{"compound": "Hf2TiS6", "space_group": "C2/m", "system": "two-dimensional (2D) nanosheet, 2 ML", "method": "PBE+D3(BJ)", "hole eff. mass (directional harmonic avg.) [mₑ]": 0.229}
{"compound": "InGa2As3", "space_group": "P3m1", "system": "V_Ga^0 center (site 1 of 2), 24-atom simulation cell, with respect to the elemental phases", "method": "PET-MAD-S 1.6 (machine-learned potential)", "defect formation enthalpy ΔH_f [eV]": 3.7}
{"compound": "double perovskite Ba2ScTaO6", "space_group": "Fm-3m", "method": "SevenNet-l3i5 (machine-learned potential)", "E_form [eV per atom]": -3.2}
{"compound": "AlInPAs", "space_group": "Pm", "method": "GGA-PBEsol", "volume [A^3/atom]": 24}